Calculated properties

- Na2AuSb (space group Cmcm, #63): r2SCAN+rVV10 density-of-states mass of conduction electrons 0.40 m_e, 300 K effective density of conduction-band states NC 6.4e+18 cm^-3, splitting between the lowest and second-lowest conduction bands 0.18 eV, effective hole mass 0.33 m_e, mh* (DOS) 0.94 m_e, valence-band effective DOS at room temperature 2.3e+19 cm^-3
- K2PdP2S6 (space group Pnma, #62): r2SCAN+rVV10 density-of-states mass of conduction electrons 3.8 m_e, 300 K effective density of conduction-band states NC 1.9e+20 cm^-3, splitting between the lowest and second-lowest conduction bands 0.00 eV, effective hole mass 1.3 m_e, mh* (DOS) 1.6 m_e, valence-band effective DOS at room temperature 5.2e+19 cm^-3
- K3IrO3 (space group P6_3/mmc, #194): r2SCAN meta-GGA density-of-states mass of conduction electrons 9.3 m_e, 300 K effective density of conduction-band states NC 7.1e+20 cm^-3, splitting between the lowest and second-lowest conduction bands 0.22 eV, effective hole mass 7.9 m_e, mh* (DOS) 10 m_e, valence-band effective DOS at room temperature 8.5e+20 cm^-3
- CsAgPdBr6 (space group P312, #149): r2SCAN+rVV10 density-of-states mass of conduction electrons 7.1 m_e, 300 K effective density of conduction-band states NC 4.7e+20 cm^-3, splitting between the lowest and second-lowest conduction bands 0.06 eV, effective hole mass 11 m_e, mh* (DOS) 13 m_e, valence-band effective DOS at room temperature 1.1e+21 cm^-3
- tetragonal scheelite lutetium niobate: r2SCAN meta-GGA density-of-states mass of conduction electrons 4.9 m_e, 300 K effective density of conduction-band states NC 2.7e+20 cm^-3, splitting between the lowest and second-lowest conduction bands 0.00 eV, effective hole mass 2.9 m_e, mh* (DOS) 4.8 m_e, valence-band effective DOS at room temperature 2.6e+20 cm^-3
- IrTe2Br (space group R3m, #160): r2SCAN+rVV10 density-of-states mass of conduction electrons 2.2 m_e, 300 K effective density of conduction-band states NC 8e+19 cm^-3, splitting between the lowest and second-lowest conduction bands 2.06 eV, effective hole mass 1.5 m_e, mh* (DOS) 2.9 m_e, valence-band effective DOS at room temperature 1.2e+20 cm^-3
- BaV2O5(SeO3) (space group Pnma, #62): r2SCAN meta-GGA density-of-states mass of conduction electrons 4.4 m_e, 300 K effective density of conduction-band states NC 2.3e+20 cm^-3, splitting between the lowest and second-lowest conduction bands 0.00 eV, effective hole mass 10 m_e, mh* (DOS) 11 m_e, valence-band effective DOS at room temperature 9.6e+20 cm^-3
- K4CaNp3O12 (space group Im-3m, #229): r2SCAN meta-GGA density-of-states mass of conduction electrons 5.3 m_e, 300 K effective density of conduction-band states NC 3.1e+20 cm^-3, separation between the lowest conduction band and the next one of the same spin 0.00 eV, mh* (DOS) 50 m_e, valence-band effective DOS at room temperature 8.8e+21 cm^-3, valence-band separation Ev1 − Ev2 within the VBM spin channel 0.00 eV
- CdNbO3F (space group P21/m): r2SCAN meta-GGA density-of-states mass of conduction electrons 2.7 m_e, 300 K effective density of conduction-band states NC 1.1e+20 cm^-3, splitting between the lowest and second-lowest conduction bands 0.11 eV, effective hole mass 4.7 m_e, mh* (DOS) 12 m_e, valence-band effective DOS at room temperature 9.9e+20 cm^-3
- Tl2SiSe3 (space group P-1): r2SCAN+rVV10 density-of-states mass of conduction electrons 0.81 m_e, 300 K effective density of conduction-band states NC 1.8e+19 cm^-3, splitting between the lowest and second-lowest conduction bands 0.66 eV, effective hole mass 0.83 m_e, mh* (DOS) 1.6 m_e, valence-band effective DOS at room temperature 4.9e+19 cm^-3
- CaSn2Se3 (space group P-3m1, #164): r2SCAN+rVV10 density-of-states mass of conduction electrons 0.20 m_e, 300 K effective density of conduction-band states NC 2.3e+18 cm^-3, splitting between the lowest and second-lowest conduction bands 0.99 eV, effective hole mass 0.19 m_e, mh* (DOS) 0.18 m_e, valence-band effective DOS at room temperature 1.9e+18 cm^-3
- IrTe6I3 (space group R-3c, #167): r2SCAN+rVV10 density-of-states mass of conduction electrons 0.67 m_e, 300 K effective density of conduction-band states NC 1.4e+19 cm^-3, splitting between the lowest and second-lowest conduction bands 0.38 eV, effective hole mass 0.45 m_e, mh* (DOS) 2.2 m_e, valence-band effective DOS at room temperature 7.9e+19 cm^-3
- RbLiZnO2 (space group I-4m2): r2SCAN meta-GGA density-of-states mass of conduction electrons 0.35 m_e, 300 K effective density of conduction-band states NC 5.2e+18 cm^-3, splitting between the lowest and second-lowest conduction bands 2.97 eV, effective hole mass 3.4 m_e, mh* (DOS) 7.1 m_e, valence-band effective DOS at room temperature 4.8e+20 cm^-3
- spinel CaY2S4: r2SCAN+rVV10 density-of-states mass of conduction electrons 0.88 m_e, 300 K effective density of conduction-band states NC 2.1e+19 cm^-3, splitting between the lowest and second-lowest conduction bands 0.00 eV, effective hole mass 2.6 m_e, mh* (DOS) 8.9 m_e, valence-band effective DOS at room temperature 6.7e+20 cm^-3
- Lu4N2S3 (space group C2/m, #12): r2SCAN meta-GGA density-of-states mass of conduction electrons 2.2 m_e, 300 K effective density of conduction-band states NC 8.3e+19 cm^-3, splitting between the lowest and second-lowest conduction bands 1.10 eV, effective hole mass 0.70 m_e, mh* (DOS) 1.1 m_e, valence-band effective DOS at room temperature 2.9e+19 cm^-3
- ZrP2Se7 (space group Fddd, #70): r2SCAN+rVV10 density-of-states mass of conduction electrons 2.5 m_e, 300 K effective density of conduction-band states NC 1e+20 cm^-3, splitting between the lowest and second-lowest conduction bands 0.00 eV, effective hole mass 1.4 m_e, mh* (DOS) 1.8 m_e, valence-band effective DOS at room temperature 6.3e+19 cm^-3
- Li2AgCrCl6 (space group R3, #146): r2SCAN+U density-of-states mass of conduction electrons 5.1 m_e, 300 K effective density of conduction-band states NC 2.9e+20 cm^-3, separation between the lowest conduction band and the next one of the same spin 0.11 eV, opposite-spin CB edge relative to the overall CB minimum 1.18 eV, effective hole mass 5.7 m_e, mh* (DOS) 7.7 m_e
- RbBe2NpCl8 (space group R-3, #148): r2SCAN+rVV10 density-of-states mass of conduction electrons 23 m_e, 300 K effective density of conduction-band states NC 2.7e+21 cm^-3, separation between the lowest conduction band and the next one of the same spin 0.12 eV, opposite-spin CB edge relative to the overall CB minimum 0.80 eV, mh* (DOS) 22 m_e, valence-band effective DOS at room temperature 2.6e+21 cm^-3
- MnAl2I4Br4 (space group C2/m, #12): r2SCAN+U+rVV10 density-of-states mass of conduction electrons 1.1 m_e, 300 K effective density of conduction-band states NC 2.7e+19 cm^-3, separation between the lowest conduction band and the next one of the same spin 0.18 eV, effective hole mass 6.6 m_e, mh* (DOS) 5.0 m_e, valence-band effective DOS at room temperature 2.8e+20 cm^-3
- LiTlSnBr6 (space group P-31c, #163): r2SCAN+rVV10 density-of-states mass of conduction electrons 1.3 m_e, 300 K effective density of conduction-band states NC 3.7e+19 cm^-3, splitting between the lowest and second-lowest conduction bands 0.11 eV, effective hole mass 0.81 m_e, mh* (DOS) 1.3 m_e, valence-band effective DOS at room temperature 3.8e+19 cm^-3
- Rb2Ag2ThS4 (space group C2/m): r2SCAN+rVV10 density-of-states mass of conduction electrons 0.81 m_e, 300 K effective density of conduction-band states NC 1.8e+19 cm^-3, splitting between the lowest and second-lowest conduction bands 0.34 eV, effective hole mass 1.2 m_e, mh* (DOS) 2.6 m_e, valence-band effective DOS at room temperature 1.1e+20 cm^-3
- Ag3CoCl2F6 (space group P-1, #2): r2SCAN+U density-of-states mass of conduction electrons 4.2 m_e, 300 K effective density of conduction-band states NC 2.1e+20 cm^-3, separation between the lowest conduction band and the next one of the same spin 0.02 eV, effective hole mass 3.1 m_e, mh* (DOS) 4.4 m_e, valence-band effective DOS at room temperature 2.3e+20 cm^-3
- CsKNbCl6 (space group P-31c, #163): r2SCAN+rVV10 density-of-states mass of conduction electrons 4.3 m_e, 300 K effective density of conduction-band states NC 2.3e+20 cm^-3, separation between the lowest conduction band and the next one of the same spin 0.00 eV, opposite-spin CB edge relative to the overall CB minimum 0.43 eV, effective hole mass 11 m_e, mh* (DOS) 5.7 m_e
- BiWO4F (space group C2/m, #12): r2SCAN meta-GGA density-of-states mass of conduction electrons 2.9 m_e, 300 K effective density of conduction-band states NC 1.2e+20 cm^-3, splitting between the lowest and second-lowest conduction bands 0.33 eV, effective hole mass 2.1 m_e, mh* (DOS) 3.1 m_e, valence-band effective DOS at room temperature 1.4e+20 cm^-3